Simulation summary

We ran DFT (r2SCAN) on Mg3Si9B36C (space group No. 160) and found that its magnetic moment is 0.00 μ_B/atom.

When RhVTe2 (space group P21/m) is calculated with r²SCAN+rVV10, the magnetic moment is 0.00 μ_B/atom.

When Cr2Si (space group Immm) is calculated with DFT (r2SCAN), the magnetic moment is 0.66 μ_B/atom.

We ran DFT (r2SCAN) on Rh8Mo (space group No. 12) and found that its magnetic moment is 0.00 μ_B/atom.

We ran DFT (r2SCAN) on GaAsSe (space group No. 62) and found that its magnetic moment is 0.00 μ_B/atom.

When VSr3O5 (space group No. 130) is calculated with hybrid DFT (HSE06) (remark: the magnetic order is undecided), the magnetic moment is 0.11 μ_B/atom.

When LaCu2InO5 (space group Pnma) is calculated with DFT (r2SCAN), the magnetic moment is 0.00 μ_B/atom.

When Ni3FeGe4 (space group No. 146) is calculated with DFT (r2SCAN), the magnetic moment is 0.00 μ_B/atom.